DFT results

CdZnW2O8 [P2], neutral H interstitial, 24-atom cell / DFT (PBEsol) / net spin magnetic moment per cell 1 μ_B